At the rVV10 level, PSF₃ (Pmn2₁) (at 1 GPa) shows a volume of 17 Å^3/atom.
According to r2SCAN+SOC, Ba₂La₂Ag₂SeS₅ (Cm) (remark: doubtful: it includes the strain energy of another functional's geometry) has a ΔHf of -1.9 eV/atom.
According to r2SCAN, KSbS2 (C2/c) (+0.75% uniaxial strain along [010]) has a maximum first-shell S–neighbour separation r_max of 2.773 Å and a mean strain normal to the load axis of -0.177 %.
At the r2SCAN level, CdZn4O5 (R3m) shows a lowest optical phonon frequency at Γ (imaginary shown as negative) of 36.65 cm⁻¹.
At the PBEsol level, Cd3SnSeTe3 (P4/mmm) shows a ΔHf of -0.3 eV/atom.
At the HISS+SOC level, CaScCuTe₃ (P2₁/m) (on the lattice of SrScCuTe3) shows a calculated E_gap of 1.1 eV.
At the PBEsol level, Sc3HfGa2C2 (P3m1) shows a density of states N(E) averaged over approximately EF ± 0.2 eV of 0.523 states/eV per atom, a Voigt–Reuss–Hill shear modulus of 69.32 GPa, a Hill Young's modulus EH of 170.9 GPa, a single-crystal elastic constant C11 of 215.8 GPa, a single-crystal elastic constant C12 of 65.81 GPa and a single-crystal elastic constant C13 of 48.44 GPa.
At the HSE06 level, LaRhIn2 (Cmcm) shows a density of states N(E) averaged over approximately EF ± 0.2 eV of 0.345 states/eV per atom.